Computed values

Formula & Symmetry & Case & Method & Remark & E_form [eV] \\
\hline
Sr3Zn3Al & P-1 & neutral Zn-on-Sr antisite (7-fold site), 28-atom cell, from the pure elements & HSE06 & doubtful: it includes the strain energy of another functional's geometry & 0.71 \\
Sn2Pt3S3Se7 & P3m1, no. 156 & neutral vacancy on the selenium sublattice (site 4 of 7), 45-atom cell, chemical potentials of the pure elements & r²SCAN & doubtful: it includes the strain energy of another functional's geometry & 1.89 \\